Calculated properties

In the lab, Fe3O4 (Fd-3m) shows a formation enthalpy of -1117 kJ/mol (cubic, 293 K).
Task: estimate the r²SCAN result for magnetite (Fe3O4) [Fd-3m] (remark: not the ground state).
Answer: formation energy -1.54 eV per atom